Q: What does SevenNet-l3i5 (machine-learned potential) give for Cr2InB2 (Cmmm, No. 65) (uniaxial strain ∥ [010]: +1.5%)?
A: The lowest Γ-point phonon frequency excluding acoustic modes (imaginary reported as negative) is 75.15 cm^-1.

Q: What does HSE06+D3 give for carbon diselenide (Cmce, No. 64) (pressurized to 6 GPa) (remark: doubtful: two programs disagree under rVV10)?
A: The lowest Γ-point phonon frequency excluding acoustic modes (imaginary reported as negative) is 56.74 cm^-1.

Task: estimate the DFT-PBEsol result for BeLiVO4 (I-4) (+0.75% biaxial strain in the (100) plane).
Answer: lowest Γ-point phonon frequency excluding acoustic modes (imaginary reported as negative) 214.9 cm^-1, mean clamped-ion dielectric constant 3.528 and long-wavelength refractive index n∞ averaged over polarisation directions 1.878

Q: What does DFT-PBEsol give for monoclinic indium germanate (+1.2% shear, axes [100] and [010])?
A: The lowest Γ-point phonon frequency excluding acoustic modes (imaginary reported as negative) is -66.60 cm^-1.

Q: What does rVV10 give for beta-KrF2 (P42/mnm)?
A: The lowest Γ-point phonon frequency excluding acoustic modes (imaginary reported as negative) is 39.54 cm^-1.

Q: What does EAM (force field) give for Ta2MoCo (P4/mmm)?
A: The lowest Γ-point phonon frequency excluding acoustic modes (imaginary reported as negative) is 99.53 cm^-1.

Q: What does PET-MAD-S 1.6 (machine-learned potential) give for Ba4SrAu2S7O (Cm)?
A: The lowest Γ-point phonon frequency excluding acoustic modes (imaginary reported as negative) is 37.11 cm^-1.

Q: What does SevenNet-l3i5 (machine-learned potential) give for Hf2WRu (P4/mmm, No. 123)?
A: The lowest Γ-point phonon frequency excluding acoustic modes (imaginary reported as negative) is 81.21 cm^-1.

Q: What does HSEsol give for barium calcium tungstate (Fm-3m, No. 225)?
A: The lowest Γ-point phonon frequency excluding acoustic modes (imaginary reported as negative) is -89.93 cm^-1.

Task: estimate the PET-MAD-S 1.6 (machine-learned potential) result for Ba2Cu3S5 (Cmmm, No. 65) ((001) in-plane biaxial strain of +3%, no out-of-plane cell relaxation).
Answer: lowest Γ-point phonon frequency excluding acoustic modes (imaginary reported as negative) 37.38 cm^-1

Task: estimate the ωB97X result for AgAlTe2 (P-4m2).
Answer: lowest Γ-point phonon frequency excluding acoustic modes (imaginary reported as negative) 51.70 cm^-1

Q: What does vdW-DF-cx give for SrCu2Zn (R-3m, No. 166)?
A: The lowest Γ-point phonon frequency excluding acoustic modes (imaginary reported as negative) is 86.09 cm^-1.

Q: What does DFT-r2SCAN give for In3RhGa2 (Immm, No. 71) (keeping the Mg3RhGa2 lattice)?
A: The lowest Γ-point phonon frequency excluding acoustic modes (imaginary reported as negative) is 32.33 cm^-1.

Q: What does PET-MAD-S 1.6 (machine-learned potential) give for B20 iron monosilicide ((001) in-plane biaxial strain of +3%, no out-of-plane cell relaxation)?
A: The lowest Γ-point phonon frequency excluding acoustic modes (imaginary reported as negative) is 187.6 cm^-1.

Task: estimate the rev-vdW-DF2 result for MgCdS2 (P4/mmm).
Answer: lowest Γ-point phonon frequency excluding acoustic modes (imaginary reported as negative) 78.98 cm^-1

Q: What does DFT-PBEsol give for CdHgZn2S4 (I-4)?
A: The lowest Γ-point phonon frequency excluding acoustic modes (imaginary reported as negative) is 47.93 cm^-1.